First-principles data

According to PBEsol on HSE06 geometries, the Ga–N complex (Ga_Si–N_O) in quartz (silicon dioxide) in P3₂21, #154 (charge 0, spin 1, about C1 symmetry, nucleus: O with 2 Si at 1.59 to 1.62 Å, 2.67 Å from the atom with the most spin) has a Fermi contact hyperfine coupling a_iso of ¹⁷O of 0.31 MHz, an axial component of the ¹⁷O hyperfine tensor, (A∥ − A_iso)/2 of -3.93 MHz, a ¹⁷O quadrupole coupling constant of -4.87 MHz and a local spin population from Voronoi analysis of 0.053 electrons. According to rev-vdW-DF2, Sb substituting for one Ru atom in the outermost plane of stepped Ru(101̄5) has a Sb height above the topmost atoms of the clean surface of 0.33 Å, a distance of Sb from the ideal lattice position of 0.33 Å, a shortest Sb–Ru distance of 2.80 Å, a Bader net atomic charge Q(Sb) of 0.12 e and a largest shift in a host atom's position of 0.11 Å. According to PBE0-D3(BJ)/SMD//B3LYP-D4, H₃PO₄ attack on Si(OH)F₂-OH in water with cleavage of the Si-O bond (plus 3 explicit H2O, etchant conc. 1 M, proceeding associatively) (remark: this method missed its lab check) has a Δ‡G at 25 °C (greatest increase from the reactants or any preceding local minimum) of 34.5 kJ mol⁻¹ and a log10 of the pseudo-first-order Eyring rate constant per bond in s⁻¹ at 25 °C and 1 mol/L etchant of 6.7. At the PBEsol ΔSCF on HSE06 geometries level, the mean line of the regular As atoms inside the GaAs in a stack of HfO₂ on gallium-terminated (001) GaAs (remark: one small model of the interface) shows an As 3d BE shift with respect to AsH₃ vapour (energy zero: GaAs valence band maximum for the solid, vacuum level for the vapour) of -7.88 eV. At the ωB97M-V//ωB97X-D3(BJ) level, the gas-phase dissociative electron attachment e⁻ + In(C5Me5)Me2 → In(C5Me5)Me⁻ (rearranged) + CH3 (remark: not checked against measurements; a structure keeps a stray imaginary mode) shows a thermochemical onset at 0 K of 0.82 eV. At the rev-vdW-DF2 level, SiH₄ on O-precovered Mo(110) (8.0 O/nm²) (cell cross-section 1.12 nm^2) (remark: the layer rearranges into a higher form than its reference, and a lower one may exist; an adsorbed state may be short-lived; it may split as it lands) shows a q_Bader(ads) of -0.57 e, an adsorption-induced work function change of 0.05 eV and a top harmonic vibrational frequency of the adsorbed species of 2172 1/cm. At the PBEsol on rescaled r2SCAN geometries level, a free-standing 0.71 nm thick (111) film of Ag in Fm-3m (3 atomic layers, 300 K, current along [10-1]) (remark: not checked against measurements) shows a Sharvin conductance per unit width of 8.81 G₀/nm, a ballistic Landauer conductance per cross-sectional area G/A of 0.973 ×10¹⁵ S/m², a per-area ballistic conductance ratio (G/A)/(G/A)_bulk of 1.05 and a σ/σ_bulk (same constant τ) of 1.00. According to HSE06 on r2SCAN geometries, an O atom (neighbours Ga at 1.89 Å (which has 5 O), In at 2.15 Å (4 O), In at 2.22 Å (6 O); 3.09 Å from the defect) at an O vacancy (charge +1; the missing O was bonded to 1 In, 1 Ga and 1 Zn; nearest metals Ga at 1.7 Å, In at 2.0 Å, Zn at 2.3 Å, In at 3.2 Å and Zn at 3.4 Å) in a-InGaZnO (In:Ga:Zn = 4:2:3) (remark: not checked against measurements; a learned potential made the glass; this form is never the stable one in HSE06) has an isotropic hyperfine interaction constant of the ¹⁷O nucleus of -48.2 MHz, a principal value of A(¹⁷O) with the smallest magnitude of -31.4 MHz, an intermediate-magnitude principal value of the ¹⁷O hyperfine tensor of -31.5 MHz and a ¹⁷O HFC tensor principal value of greatest magnitude of -81.5 MHz. At the RPBE + transition-state theory with r2SCAN vibrations level, Al3V in I4/mmm (0.2 at.% excess V, D022 structure) (remark: the same calculation in r2SCAN missed its lab check on diffusion in compounds; a lower path may exist) shows an Arrhenius activation energy of the basal-plane mass-transport diffusion coefficient of Al (not the tracer coefficient) at 300 °C of 2.02 eV, a base-10 logarithm of the in-plane (basal) diffusion coefficient of Al for net transport rather than tracer motion, in cm²/s, at 100 °C of -29.4, a base-10 logarithm of the in-plane (basal) diffusion coefficient of Al for net transport rather than tracer motion, in cm²/s, at 300 °C of -19.8 and a base-10 logarithm of the in-plane (basal) diffusion coefficient of Al for net transport rather than tracer motion, in cm²/s, at 400 °C of -17.2. At the harmonic transition-state theory on RPBE//rev-vdW-DF2 level, the surface dissociation step CH₃NH* + * → CH₂NH* + H* on N/Ti-terminated TiN(100) shows a log10 of the forward rate constant in s⁻¹ at 200 °C of 0.9, a log10 of the forward rate constant in s⁻¹ at 300 °C of 2.8, a log10 of the forward rate constant in s⁻¹ at 400 °C of 4.2 and a log10 of the reverse rate constant in s⁻¹ at 300 °C, per site at unit coverages of 11.8. According to LAK on r2SCAN geometries, an O atom (bonded to 1 In and 3 Ga at 1.90 to 2.50 Å) in indium gallium oxide (amorphous, 3 In per 1 Ga) (melt-quench model no. 2, without defects) (remark: such values missed their lab check; a learned potential made the glass) has a ¹⁷O NMR quadrupolar coupling parameter C_Q of 4.28 MHz. At the r2SCAN+rVV10//rev-vdW-DF2 level, the reaction CNH2* → CNH* + H* on Sc/Si-terminated ScSi(010) (axes c < a < b) (remark: not checked against measurements; the program warned about an electronic state) shows a reaction energy with each species adsorbed separately of -0.73 eV. At the r2SCAN+rVV10 level, Ge(NMe2)4 adsorbed on hydroxylated α-Al2O3(0001), with 15.3 bridging OH per nm² (not dissociated, surface concentration 0.73E14 cm-2) shows a slab deformation energy of 0.04 eV, an energy cost of distorting the adsorbate from its free geometry to its adsorbed geometry of 0.19 eV, an interaction energy between the distorted adsorbate and distorted surface of -1.21 eV and an E_ads,nl (nonlocal dispersion part of the adsorption energy) of -0.65 eV. At the DFT (r2SCAN) level, BaRu₂Ge₂ in Fddd, #70 (r2SCAN-optimized geometry with lattice parameters a < b < c) shows a ballistic conductance per unit area across the (111) plane of 0.141 ×10¹⁵ S/m². According to PBE0-D3(BJ)//ωB97X-D3(BJ), the gas-phase dissociative ionization e⁻ + SnHEt → SnEt + H⁺ + 2 e⁻ (remark: not checked against measurements) has a thermochemical onset at 0 K of 16.15 eV. According to optB88-vdW//rev-vdW-DF2, the Langmuir–Hinshelwood step cyclo[C(CHCH₃)CHCHCHCH](a) + O(a) → cyclo[C(CHCH₂)CHCHCHCH](a) + OH(a) over Rh(211) (remark: not checked against measurements) has a reaction energy with each species adsorbed separately of -0.42 eV. At the B2GP-PLYP-D3(BJ)//ωB97X-D3(BJ) level, the gas-phase dissociation Sn(OH)(dmap) → Sn(dmap) + OH (dmap: 1-dimethylamino-2-propoxo) (remark: not checked against measurements) shows a bond dissociation energy (BDE) at 0 K of 4.14 eV. At the LC-ωPBE-D3(BJ)/SMD//B3LYP-D4 level, the aqueous cleavage of the Si-O bond of Si(CH3)-O at a corner of the cage Si4O6, whose other corners bear H (a cluster model of a low-k organosilicate) by water (3 further explicit waters, in pure water, an alternative to the lowest path found, associative path) (remark: this method missed its lab check) shows a Δ‡G at 25 °C (greatest increase from the reactants or any preceding local minimum) of 95.0 kJ mol⁻¹. At the PBE0-D3(BJ)//ωB97X-D3(BJ) level, gas-phase negative ion production via e⁻ + CHF=CF → C₂HF + F⁻ (parent molecule: 1,2-difluorovinyl radical) (remark: not checked against measurements) shows a thermochemical onset at 0 K of -0.65 eV. According to DFT (r2SCAN), interstitial O in amorphous In-Zn oxide (In:Zn = 5:1) (at a site where it rests at charge 0 as a peroxide ion, with O bonded to In at 2.19 Å, In at 2.20 Å, In at 2.64 Å, and O bonded to In at 2.13 Å, In at 2.29 Å) (remark: a learned potential made the glass; not checked against measurements, and a related check on crystals missed; a single hole may be bound too weakly; one site in one model; includes a lasting rearrangement of the glass) has an effective U parameter (correlation energy) of -0.13 eV. At the LAK + defect scattering theory level, a W atom occupying a Mo lattice site in Mo₃Al in Pm3̄n, #223 (remark: not checked against measurements; spin-orbit coupling would change it) shows a residual resistivity per atomic percent in the dilute limit of 0.351 μΩ cm per at.%. According to HSE06 on r2SCAN geometries, an O atom (bonded to 1 In and 2 Ga; 3.53 Å from the defect) at an O vacancy (charge +2; the missing O was bonded to 2 In, 1 Ga and 1 Zn; nearest metals Zn at 2.5 Å, In at 2.8 Å, Ga at 2.8 Å, In at 3.3 Å and In at 3.5 Å) in a-InGaZnO (In:Ga:Zn = 3:2:1) (remark: such values missed their lab check; a learned potential made the glass; includes a lasting rearrangement of the glass) has a ¹⁷O NMR quadrupolar coupling parameter C_Q of 5.46 MHz. At the HSE06 on r2SCAN geometries level, a Ga atom (bonded to 4 O; 3.50 Å from the defect) at interstitial H (charge -1; as H on metal; nearest metals Ga at 1.8 Å, In at 1.9 Å, In at 2.7 Å, Ga at 2.9 Å and Ga at 3.4 Å) in indium gallium oxide (amorphous, 1 In per 2 Ga) (remark: such values missed their lab check; a learned potential made the glass; usually not the lowest form at this charge; the sign means little, as η is near 1) shows a NQCC C_Q for Ga-71 of 21.1 MHz. At the RPBE level, Ge DB with Ge_2O backbonding near the HfO₂/Ge(001) interface (0.4 Å into the Ge from interface 2, the lower (001) face of Ge against HfO2, total charge 0, reaction: Ge• + H2 → Ge-H + H) (remark: one path at one site in one model; the released atom ends up bonded, not free; more than one step, with one saddle converged; not checked against measurements) shows a transition-state energy relative to the isolated neutral dangling bond and gas-phase H₂ of 1.23 eV. According to DFT (r2SCAN), a Zn atom (bonded to 4 O; 2.27 Å from the defect) at an O vacancy holding one H (charge +1; as H on metal; the missing O was bonded to 1 Ga and 2 Zn; nearest metals Ga at 1.7 Å, Zn at 2.2 Å, Zn at 2.3 Å, Ga at 3.2 Å and Ga at 3.4 Å) in amorphous InGaZnO₄ (a-InGaZnO₄) (remark: not checked against measurements; a learned potential made the glass; without the cell's charged background, about 0.2 eV higher per unit of positive charge; with the core hole its sign may differ) has an initial-state zinc 1s core-electron binding energy minus its mean value in the film without defects of 0.69 eV and a Zn 1s binding energy shift in the initial-state approximation, relative to the same atom without the defect of 0.99 eV. According to LC-ωPBE-D3(BJ)/SMD//B3LYP-D4, the cleavage of the Ga–O bond by aqueous HF₂⁻ in the GaF₂(H₂O)-OGa(OH)₂(H₂O) cluster model of Ga₂O₃ (3 additional explicit water molecules, 1 M etchant, pathway in which the metal first binds the incoming group) (remark: this method missed its lab check; the metal has fewer neighbors than in many solids, so may react far more easily than its film; the metal may hold too few waters; ωB97M-V's barriers on metals are below measured ones; forms with a further bridge, which can be much lower, were left out) has a Δ‡G at 25 °C (greatest increase from the reactants or any preceding local minimum) of 28.0 kJ mol⁻¹ and a log10 of the pseudo-first-order Eyring rate constant per bond in s⁻¹ at 25 °C and 1 mol/L etchant of 7.9. According to ωB97M-V//ωB97X-D3(BJ), the homogeneous gas reaction SiBr₄ + SiH₂ → SiH₂BrSiBr₃ (bond insertion) (remark: this method missed its lab check on activation energies) has a 298 K activation enthalpy for the singlet channel measured from the separated-reactant asymptote of -14.0 kJ mol⁻¹. At the r2SCAN with semicore states level, an O atom (bonded to 4 In at 2.15 to 2.27 Å) in amorphous In-Zn oxide (In:Zn = 1:1) (defect-free, quenched sample 1) (remark: such values missed their lab check; a learned potential made the glass) shows a ¹⁷O NMR quadrupolar coupling parameter C_Q of -1.45 MHz. According to DD-RSH-CAM, a Sn atom occupying a Zn lattice site in zinc-blende ZnTe (remark: spin-orbit coupling matters here, and is left out; a charge may not be stable) has a (2+/1+) level relative to the valence band maximum of 0.96 eV, a (2+/1+) level's depth below the conduction band minimum of 1.85 eV, a (1+/0) level relative to the valence band maximum of 1.13 eV, a (1+/0) level's depth below the conduction band minimum of 1.67 eV, a (0/2−) level relative to the valence band maximum of 2.63 eV and a (0/2−) level's depth below the conduction band minimum of 0.17 eV. According to one-shot HSE06 on r2SCAN+rVV10 orbitals and geometries, a freestanding (111)-oriented ZrO₂ thin film 5 cation layers thick, cut from the ferroelectric orthorhombic Pca2_1 phase (clean slab at -3% equibiaxial strain, polar axis along [001], surfaces named for the initial (as-cut) polarization direction) (remark: not checked against measurements; the film left that phase as it relaxed, and what it became depends on the search) has a (E_slab − N·E_bulk)/(2A), with E_bulk at the same strain as the slab of 0.927 J/m2 and a total energy referenced to the zero-strain bulk monoclinic phase (space group P21/c) of 385.7 meV per cation. At the RPBE//rev-vdW-DF2 level, CH₃CHC on Al-terminated RuAl(100) (remark: the same calculation in rev-vdW-DF2 missed its lab check) shows a formation energy relative to CH₄(g) and H₂(g) of 4.32 eV. According to ωB97M-V//r2SCAN+rVV10, the ligand transfer F* + CCl4 → Cl* + CFCl3, which hands Cl to a top Ga atom (originally bonded to 3 F and 2 O) on fluorinated β-Ga2O3(010), with 11.6 F per nm² (1.37 nm² cell) (remark: r2SCAN+rVV10 missed its lab check on barriers; the saddle may be that of another motion; the surface is metastable, as it has a lower form) has an intrinsic activation energy (relative to the adsorbed reactant) of 0.62 eV, an apparent activation barrier relative to the separated reactants of 0.01 eV and a reverse activation energy from the adsorbed products of 0.55 eV.